underdense amorphous InGaZnO4 of density 5.24 g/cm³, Ga atom (bonded to 4 O; 2.79 Å from the defect) at interstitial H (charge +1; as a hydroxyl; nearest metals Ga at 2.3 Å, Zn at 2.5 Å, In at 2.6 Å, Ga at 2.8 Å and Zn at 3.4 Å) / DFT-r2SCAN (remark: such values missed their lab check; a learned potential made the glass; includes a lasting rearrangement of the glass) / ⁷¹Ga quadrupole coupling constant (C_Q) -13.8 MHz / EFG asymmetry parameter η 0.73
amorphous Ga2O3, Ga atom (bonded to 5 O at 1.83 to 2.13 Å), defect-free, quenched sample 1 / LAK on r2SCAN geometries (remark: such values missed their lab check; a learned potential made the glass) / ⁷¹Ga quadrupole coupling constant (C_Q) -18.0 MHz
amorphous In-Ga-Zn-O (In:Ga:Zn = 2:3:1), Ga atom (bonded to 4 O at 1.82 to 1.94 Å), defect-free, melt-quenched sample 2 / HSE06 on r2SCAN geometries (remark: such values missed their lab check; a learned potential made the glass) / ⁷¹Ga quadrupole coupling constant (C_Q) -27.6 MHz
amorphous In-Ga-Zn oxide (In:Ga:Zn = 2:1:2), Ga atom (bonded to 4 O; 3.67 Å from the defect) at an O vacancy (charge 0; the missing O was bonded to 1 In, 1 Ga and 1 Zn; nearest metals Zn at 1.7 Å, In at 1.8 Å, Ga at 2.4 Å, Zn at 2.9 Å and In at 3.2 Å) / DFT-r2SCAN (remark: such values missed their lab check; a learned potential made the glass) / ⁷¹Ga quadrupole coupling constant (C_Q) 18.1 MHz / EFG asymmetry parameter η 0.65
amorphous In-Ga-Zn-O (In:Ga:Zn = 1:4:1), Ga atom (bonded to 5 O; 3.56 Å from the defect) at interstitial H (charge +1; as a hydroxyl; nearest metals Ga at 2.3 Å, Zn at 2.5 Å, Ga at 2.5 Å, Ga at 2.5 Å and Zn at 2.8 Å) / LAK on r2SCAN geometries (remark: such values missed their lab check; a learned potential made the glass) / ⁷¹Ga quadrupole coupling constant (C_Q) -14.1 MHz
amorphous In-Ga-Zn-O (In:Ga:Zn = 1:2:1), Ga atom (neighbours O at 1.83, 1.85, 1.87 and 1.87 Å; nearest metal Zn at 2.87 Å; 2.39 Å from the defect) at interstitial H (charge +1; as a hydroxyl; nearest metals Ga at 2.4 Å, Zn at 2.7 Å, In at 2.7 Å, Ga at 2.8 Å and In at 3.0 Å) / DFT-r2SCAN (remark: such values missed their lab check; a learned potential made the glass) / ⁷¹Ga quadrupole coupling constant (C_Q) 22.7 MHz / EFG asymmetry parameter η 0.67
amorphous In-Ga oxide (In:Ga = 1:1), Ga atom (bonded to 4 O at 1.80 to 1.91 Å) (the lower in coupling of 2 such), defect-free, quenched sample 1 / r2SCAN with semicore states (remark: such values missed their lab check; a learned potential made the glass) / ⁷¹Ga quadrupole coupling constant (C_Q) -21.0 MHz
amorphous In-Ga-Zn-O (In:Ga:Zn = 2:1:1), Ga atom (bonded to 4 O; 3.95 Å from the defect) at an O vacancy (charge 0; the missing O was bonded to 2 In and 2 Zn; nearest metals Zn at 1.6 Å, In at 1.9 Å, In at 2.2 Å, Zn at 2.4 Å and In at 3.5 Å) / DFT-r2SCAN (remark: such values missed their lab check; a learned potential made the glass; the sign means little, as η is near 1) / ⁷¹Ga quadrupole coupling constant (C_Q) 17.6 MHz / EFG asymmetry parameter η 0.94
amorphous In-Ga-Zn oxide (In:Ga:Zn = 2:2:1), Ga atom (with a share of the trapped electrons; neighbours O at 1.95, 2.03 and 2.03 Å; nearest metal Zn at 2.50 Å; 2.89 Å from the defect) at interstitial H (charge -1; as a hydroxyl; nearest metals Zn at 2.5 Å, In at 2.7 Å, In at 2.8 Å, Ga at 2.9 Å and Zn at 2.9 Å) / HSE06 on r2SCAN geometries (remark: such values missed their lab check; a learned potential made the glass; it may ionize in a larger cell; metals trap two of the electrons, and in HSE06 such forms are almost never as stable as charge +1; includes a lasting rearrangement of the glass) / ⁷¹Ga quadrupole coupling constant (C_Q) -23.7 MHz / EFG asymmetry parameter η 0.77
amorphous In-Ga-Zn-O (In:Ga:Zn = 1:3:6), Ga atom (bonded to 5 O at 1.82 to 2.05 Å), defect-free, melt-quenched sample 4 / LAK on r2SCAN geometries (remark: such values missed their lab check; a learned potential made the glass) / ⁷¹Ga quadrupole coupling constant (C_Q) -16.7 MHz
amorphous In-Ga-Zn oxide (In:Ga:Zn = 4:2:3), Ga atom (bonded to 4 O at 1.82 to 1.89 Å), defect-free, quenched sample 4 / LAK on r2SCAN geometries (remark: such values missed their lab check; a learned potential made the glass) / ⁷¹Ga quadrupole coupling constant (C_Q) 10.3 MHz
amorphous In-Ga-Zn-O (In:Ga:Zn = 3:1:1), Ga atom (with a share of the trapped electrons; neighbours O at 1.91, 1.93, 2.06 and 2.23 Å; nearest metal In at 2.68 Å; 1.56 Å from the defect) at an O vacancy (charge 0; the missing O was bonded to 1 In and 2 Ga; nearest metals Ga at 1.6 Å, In at 1.7 Å, Ga at 2.4 Å, Zn at 2.6 Å and In at 3.4 Å) / LAK on r2SCAN geometries (remark: such values missed their lab check; a learned potential made the glass) / ⁷¹Ga quadrupole coupling constant (C_Q) 19.5 MHz / EFG asymmetry parameter η 0.24
amorphous In-Ga-Zn-O (In:Ga:Zn = 5:1:3), Ga atom (bonded to 4 O; 2.75 Å from the defect) at an O vacancy holding two H (charge 0; as two H on metals; the missing O was bonded to 3 In and 1 Ga; nearest metals Ga at 1.9 Å, In at 2.3 Å, In at 2.3 Å, In at 2.4 Å and In at 3.5 Å) / DFT-r2SCAN (remark: such values missed their lab check; a learned potential made the glass) / ⁷¹Ga quadrupole coupling constant (C_Q) -9.2 MHz / EFG asymmetry parameter η 0.54
amorphous In-Ga-Zn-O (In:Ga:Zn = 1:3:2), Ga atom (bonded to 4 O; 2.71 Å from the defect) at an O vacancy holding two H (charge 0; as two H on metals; the missing O was bonded to 1 In, 1 Ga and 2 Zn; nearest metals Zn at 1.7 Å, Ga at 1.9 Å, Zn at 2.3 Å, In at 2.4 Å and Zn at 3.5 Å) / LAK on r2SCAN geometries (remark: such values missed their lab check; a learned potential made the glass) / ⁷¹Ga quadrupole coupling constant (C_Q) -20.5 MHz
amorphous In-Ga-Zn oxide (In:Ga:Zn = 3:2:1), Ga atom (bonded to 4 O; 3.66 Å from the defect) at interstitial H (charge +1; as a hydroxyl; nearest metals Ga at 2.4 Å, Ga at 2.7 Å, In at 2.8 Å, Ga at 3.1 Å and Ga at 3.4 Å) / LAK on r2SCAN geometries (remark: such values missed their lab check; a learned potential made the glass) / ⁷¹Ga quadrupole coupling constant (C_Q) 10.2 MHz